| Crystal | Symmetry | System | Method | Remark | Result |
|---|---|---|---|---|---|
| Ge(100)-2×1 surface saturated with H–Ge–Ge–OH dimers, all oriented the same way within a row | - | Cl atom (in BCl2; bonded to B; one of 2 alike) of the adsorbed product of the step O-H* + BCl3 → O-BCl2* + HCl, 0.78 nm⁻² coverage | r²SCAN ΔSCF on r²SCAN+rVV10 geometries | not checked against measurements; the product may have lower forms | E_B(Cl 2p3/2) − E_B(Cl 2p3/2, Cl bonded to B in BCl3 gas) -2.12 eV; Cl 2p3/2 BE shift, initial-state part (reference: Cl bonded to B in gas-phase BCl3) -0.73 eV; electronic relaxation part of the chlorine 2p3/2 XPS shift, referenced to Cl attached to B in BCl3 vapour -1.39 eV |
| wet-etch step in which aqueous H2PO4⁻ breaks the Al-N bond of the AlN cluster model Al(OH)2(H2O)-NHAl(OH)2(H2O) | - | plus 3 explicit H2O, etchant conc. 1 M, route beginning with attachment of the incoming group to the metal | ωB97M-V/SMD//B3LYP-D4 | this method missed its lab check; the metal has fewer neighbors than in many solids, so may react far more easily than its film; the metal may hold too few waters; ωB97M-V's barriers on metals are below measured ones; forms with a further bridge, which can be much lower, were left out | Gibbs energy of activation at 25 °C taken as the largest increase from the reactants or any preceding minimum 44.0 kJ/mol; log10 of the per-bond transition state theory rate in s⁻¹ at 25 °C in 1 M etchant 5.1 |
| β-Si3N4 (0001) surface with NH2 and NH densities of 6.0 and 6.0 nm⁻², respectively | - | reaction Hf-N-H* + BCl3 → Hf-N-BCl2* + HCl (next cycle's ligand exchange; following N-H* + HfCl4 → N-HfCl3* + HCl and then N-HfCl3* + NH3 → N-HfCl2(NH2)* + HCl and then N-HfCl2(NH2)* + NH3 → N-HfCl(NH2)2* + HCl and then N-HfCl(NH2)2* + NH3 → N-Hf(NH2)3* + HCl; the grafted Hf is bonded to one N and two NH2 of the surface), 1.50 nm² surface cell | r²SCAN+rVV10 | this method missed its lab check on barriers | activation energy from an intermediate 0.84 eV; energy of the transition state above the separated reactants -1.79 eV; barrier for the back reaction out of an intermediate 1.22 eV; overall activation energy, largest rise from any state to a later one, with desorption included 1.33 eV |
| gas-phase reaction MoI4 + SiH4 → MoHI3 + SiH3I | - | - | CCSD(T)//PBE0-D3(BJ) | not checked against measurements | reaction enthalpy ΔH_r at T = 298 K 58.5 kJ/mol |
| pyrrole adsorbed on bare cubic TaN(100), distorted | - | 0.65 intact molecules per nm² | r²SCAN+rVV10 | this method missed its lab check; the thin slab distorts; the surface is metastable, as it has a lower form | E_slab+ads − E_slab − E_ads,free -2.02 eV |
| the reaction Ru(chd)(CO)3* → Ru(cyclo[CH2CHCHCHCHCH])(CO)3* + H* on Ru(10-15) | - | chd: 1,3-cyclohexadiene | harmonic transition-state theory on r²SCAN+rVV10//rev-vdW-DF2 | the same calculation in rev-vdW-DF2 missed its lab check on barriers; the barrier may be far too high, as the path may not begin at the reactant's lowest pose; it probably has a faster way to split | log₁₀ of the forward rate constant k_f (s⁻¹) at 200 °C 7.2; log₁₀ of the forward rate constant k_f (s⁻¹) at 300 °C 8.3; log₁₀ of the forward rate constant k_f (s⁻¹) at 400 °C 9.2; log10 of the reverse reaction rate per site in s⁻¹ at unit coverages and 300 °C -6.1; log10 of the reaction probability per gas-surface collision at 300 °C 0.0 |
| amorphous In-Ga-Zn oxide (In:Ga:Zn = 3:1:1) | - | O atom (neighbours Ga at 1.87 Å (which has 5 O), In at 2.18 Å (5 O), In at 2.25 Å (6 O), In at 2.30 Å (5 O)), defect-free, quenched sample 3 | r²SCAN ΔSCF | not checked against measurements; a learned potential made the glass | O 1s XPS binding energy shift vs. the mean over O atoms in the defect-free film 0.37 eV |
| interstitial C atom at the asymmetrical (3 -4 0)/(2 -11 10) boundary of a Σ75 (52.2°) bicrystal of CsCl-type RuAl | - | rank 3 among 125 sites, lowest MLIP energy first, solute density 0.75 nm⁻² | r²SCAN | - | shortest carbon-ruthenium distance 1.94 Å; carbon solute charge by Bader partitioning -1.41 e; Voronoi atomic volume at the carbon solute 8.7 Å3 |
| reaction Mo(N(CH3)2)4* → Mo(N(CH3)2)3* + N(CH3)2* on Si-terminated tetragonal MoSi2(112) precovered with 15.7 Si per nm² | - | surface cell area 1.65 nm² | rev-vdW-DF2 | this method missed its lab check on clean surfaces' barriers; the surface itself rearranges; an adsorbed state may be short-lived; the layer rearranges into a lower form than its reference; the barrier may be too high, as the path starts above the reactants' lowest state; the search may have missed a lower arrangement of the layer; the layer is metastable | reverse activation barrier from the separately adsorbed products 2.15 eV |
| free-standing monolayer h-BN hosting C at one B site beside one missing N atom | - | - | r²SCAN+rVV10 | the conduction band edge is a weakly bound state; such values missed their lab check | charge-state transition level (2+/+) under the CBM 6.36 eV; donor ionization energy (+/0) 3.98 eV; charge-state transition level (0/-) under the CBM 0.60 eV |
| NO⁻ loss from Fe(CO)(NO)⁻ to form Fe(CO) in the gas phase | - | - | ωB97M-V//ωB97X-D3(BJ) | not checked against measurements; the double hybrid and the other functionals disagree; spin-contaminated; a ground state's spin is unsure | D(0 K) 3.41 eV |
| Pca2₁ ZrO2 with 6.25% B on cation sites, compensated by vacancies on 1.56% of O sites | - | σ = 0, Zr30B2O63 SQS (one configuration), monodomain, direction 1 = longest axis, direction 3 = +P defined from the fluorite structure | DFT-LDA | not checked against measurements | elastic stiffness C11 363 GPa; elastic stiffness C22 354 GPa; elastic stiffness C33 347 GPa; elastic stiffness C23 131 GPa; elastic stiffness C13 130 GPa; elastic stiffness C12 153 GPa |
| (11-20) face of alpha-AlF3 | - | reaction Al(CH3)3* → Al vacancy + Al(CH3)3(g) at a top Al atom (originally bonded to 5 F), 1.39 nm² surface cell | r²SCAN+rVV10 | not checked against measurements; a state may be metastable; includes a rearrangement of the surface | desorption energy (E_des) of the etch product 2.24 eV |
| AlMo3 | Pm-3n | interstitial H atom, 1 bar H2 atmosphere, in the absence of compound formation | r²SCAN+rVV10 on rescaled r²SCAN geometries | not checked against measurements | common logarithm of the equilibrium H-to-host atom ratio in solid solution at 100 °C -9.6; common logarithm of the equilibrium H-to-host atom ratio in solid solution at 400 °C -6.7; common logarithm of the equilibrium H-to-host atom ratio in solid solution at 800 °C -5.3 |
| gaseous (SiCl3)2O | - | name: hexachlorodisiloxane | ωB97X-D3(BJ) | - | Hirshfeld charge on each Cl atom -0.08 e; Hirshfeld charge on each Si atom 0.42 e; Hirshfeld charge of the oxygen atom -0.34 e |
| an isolated pair of neutral Y and Ta atoms | - | lowest electronic state found, the interaction energy over the bare nuclei's repulsion | scalar-relativistic r²SCAN | not checked against measurements; lacks spin-orbit coupling, which matters here | screening function at r = 1.1 Å 0.00371; screening function at r = 1.2 Å 0.00257; screening function at r = 1.3 Å 0.00178; screening function at r = 1.4 Å 0.00119; screening function at r = 1.5 Å 0.000769; screening function at r = 1.6 Å 0.000471 |
| amorphous SiO2 surface with a coverage of 4.1 OH/nm² | - | etch step (*O)3Si(OH) + H2O(g) + H2O(g) → (*O)2Si(OH)2 + *OH + H2O(g) (H2O breaking the Si-O back bond, with a second H2O as the proton's relay), Si site, reactant r(Si-O) = 1.60, 1.63, 1.64, 1.64 Å, rupture of the 1.64 Å bond, A_cell = 1.45 nm² | HSE06-D3(BJ)//r²SCAN+rVV10 with a CCSD(T) cluster correction | not checked against measurements; one patch of a glass that a learned potential made; one site of one small amorphous model; the surface is metastable, as it has a lower form | energy change on co-adsorbing the two unreacted molecules (negative means bound) -1.29 eV; reaction energy from separated reactants to separated products -0.42 eV; reaction energy ΔE_r (free reactants to adsorbed products, desorption excluded) -0.77 eV |
| β-ZrF4(100) | - | reaction Zr(HCOO)2* + 2 F* → Zr vacancy + ZrF2(HCOO)2(g) at a top Zr atom (originally bonded to 6 F), 1.54 nm² cell | r²SCAN+rVV10 | not checked against measurements | desorption energy (E_des) of the etch product 4.43 eV |
| YNiAl3 | Pnma | r2SCAN structure, axes b < a < c | r²SCAN + SOC + Boltzmann transport with a constant relaxation time | the same calculation in r2SCAN missed its lab check on Hall coefficients for a constant mean free path; a component's sign depends on the scattering that is assumed; so anisotropic that a polycrystal's value can lie far from the mean | weak-field ordinary Hall coefficient at 295 K with the magnetic field along the a axis 4.53 ×10⁻¹⁰ m³/C; low-field ordinary Hall constant at 295 K for a field applied along the b direction (positive if hole-like) 5.17 ×10⁻¹⁰ m³/C; low-field ordinary Hall coefficient R_H at 295 K for B ∥ c 1.37 ×10⁻¹⁰ m³/C; directionally averaged low-field Hall coefficient R_0 at T = 295 K 3.69 ×10⁻¹⁰ m³/C |
| Si(100)-p(2×2) (clean, buckled dimers) | - | O atom (in C5O5W; bonded to C; O-C 1.15 Å; one of 3 alike) of reacted W(CO)6 (split into C5O5W (on Si) and CO (on Si)), 0.85 nm⁻² coverage | r²SCAN on r²SCAN+rVV10 geometries | other products may be lower | Bader atomic charge q(O) in the electronic ground state -1.17 e; atoms-in-molecules (AIM) charge on O with the core vacancy present and its charge counted -0.72 e; adsorbate's uptake of Bader electrons in response to core ionisation (overstates the charge transfer) 0.29; max–min spread in initial-state O 1s chemical shifts among like atoms 0.35 eV |
| bulk CuCl2 | C2/m | etch reaction CuCl2(s) + 2 Hacac(g) → Cu(acac)2(g) + 2 HCl(g) | rev-vdW-DF2//r²SCAN+rVV10 | only r2SCAN+rVV10 has a lab check's verdict | overall energy of reaction per atom etched 1.47 eV |
| isolated Ir_ad on Rh(111) (biaxial tension, ε = 1.5%) | - | - | GGA-PBEsol | functionals disagree on its spin | distance to the closest Rh atom at the transition state for the easiest surface hop 2.36 Å; z_TS − z_top(clean) for the lowest-barrier hop 1.79 Å; q_Bader at the saddle point of the easiest hop -0.13 e; Hirshfeld spin moment (absolute value) of the diffusing adatom at the top of the lowest hopping barrier 0.52 μB |
| neutral B atom interacting with a neutral Ag atom in vacuum | - | best candidate found for the electronic ground state | scalar-relativistic r²SCAN | - | highest occupied molecular orbital energy at a separation of 0.9 Å -4.34 eV; highest occupied molecular orbital energy at a separation of 1 Å -4.44 eV; highest occupied molecular orbital energy at a separation of 1.1 Å -4.54 eV; highest occupied molecular orbital energy at a separation of 1.2 Å -4.63 eV; highest occupied molecular orbital energy at a separation of 1.3 Å -4.71 eV; highest occupied molecular orbital energy at a separation of 1.4 Å -4.78 eV |
| clean (110) surface of molybdenum | - | C atom (in C4H10Ga; bonded to 3 H and C; C-C 1.53 Å) of reacted GaEt3 (split into C4H10Ga (on Mo) and C2H5 (on Mo)), 0.89 nm⁻² coverage | PBEsol ΔSCF on r²SCAN+rVV10 geometries | not checked against measurements; other products may be lower; a charge-transfer final state, so the main line may lie higher | C 1s binding energy plus adsorbate-free surface work function, minus the 1s binding energy of C bonded to 3 H and C in gaseous triethylgallium -0.93 eV |
| the gas-phase reaction Zr(NMe2)3(SMe) → Zr(NMe2)3 + SMe | - | - | ωB97M-V//PBE0-D3(BJ) | not checked against measurements | bond dissociation energy at 298 K (as an enthalpy) 372.7 kJ/mol; reaction free energy at 298 K and 1 bar 326 kJ/mol; reaction free energy at 500 K and 1 bar 291 kJ/mol; reaction free energy at 700 K and 1 bar 256 kJ/mol |
| an S vacancy near the interface of amorphous SiO2 on monolayer MoS2 | - | 1.5 Å into the monolayer MoS2 from interface 2, at a site bonded to 3 Mo | HSE06+D3(BJ) | one site in one model; the defect moves or rebonds away from this site | M_tot (spin) for charge state +1 1 μB; shortest Mo···Mo separation across the vacancy, charge state +1 3.20 Å; largest Hirshfeld atomic magnetic moment, on Mo, in charge state +1 0.25 μB |
| Heusler InPd2Sc | Fm-3m | - | r²SCAN + Boltzmann transport with electron-phonon scattering | this method missed its lab check on Hall coefficients for a constant mean free path; the lattice has imaginary phonons at 295 K in one or more functionals | weak-field ordinary Hall coefficient at 295 K 0.632 ×10⁻¹⁰ m³/C; μ_Hall (T = 295 K, e-ph scattering only) 3.6 cm² V⁻¹ s⁻¹ |
| intermediate in the aqueous cleavage of the Si-F bond of Si(SiH3)3-F (a cluster model of silicon after a halogen's etch) by OH⁻ | - | no further explicit waters, etchant at 1 mol/L, associative path; at this point: adduct | ωB97M-V/SMD//B3LYP-D4 | - | Wiberg index of the scissile Si–F bond to the leaving group 0.38; IAO net charge q(Si) of the central atom 0.83 e; q_IAO(leaving F) -0.69 e; Wiberg bond index of the newly formed Si–O bond 0.67 |
| amorphous oxide with a metal composition of In:Ga:Zn = 1:3:6 | - | O atom (bonded to 1 In, 1 Ga and 2 Zn; 2.89 Å from the defect) at an O vacancy (charge +2; the missing O was bonded to 1 Ga and 2 Zn; nearest metals Zn at 1.9 Å, Ga at 2.4 Å, Zn at 2.5 Å, Ga at 2.8 Å and Zn at 3.6 Å) | r²SCAN | such values missed their lab check; a learned potential made the glass | C_Q(¹⁷O) 4.57 MHz; η_Q 0.27 |
| monoclinic-phase HfO2(010) capacitor with W(110) electrodes and 5.6 excess O atoms per nm² | - | O atom (bonded to 1 Al at 2.00 Å, 2 W at 2.12 to 2.33 Å and 1 Hf at 2.28 Å; bonded to the added Al; 1.8 Å into the monoclinic HfO2(010) from the electrode's outer plane) at Al on Hf's site (3.0 Å into the monoclinic HfO2(010) from the electrode's outer plane) in a stack | PBEsol ΔSCF on r²SCAN geometries | atoms' shifts narrowly missed their lab check; one small model of the interface; the shift's zero is unsure by a few tenths of an eV | O 1s binding energy minus its mean over atoms 3 to 5.5 Å from the metal in monoclinic HfO2(010) without the defect -0.39 eV; O 1s binding energy shift due to initial-state effects, taking as reference the mean line 3 to 5.5 Å from the metal in the defect-free monoclinic HfO2(010) film 0.26 eV; final-state part of the O 1s CLS vs. the mean line in pristine m-HfO2(010) at 3–5.5 Å from the metal -0.65 eV |
| CH2CN adsorbed at the Ni-terminated (100) face of δ-Ni2Si, with axes b < a < c | - | - | rev-vdW-DF2 | - | shortest adsorbate-to-substrate C–Ni bond distance 2.04 Å; shortest adsorbate-to-substrate N–Ni bond distance 1.92 Å; r(C–H) within the adsorbate 1.10 Å; C–C bond length in the adsorbate 1.40 Å; r(C–N) within the adsorbate 1.18 Å |
| alpha-Al2O3 | R-3c | C on O's site next to a vacancy of O, charge 0, atom: C with 4 Al at 1.87 to 1.99 Å, part of the defect | HSE06 ΔSCF on r²SCAN geometries | such values missed their lab check | C 1s core-level binding energy shift relative to substitutional C on the Al site in charge state +1 -12.34 eV |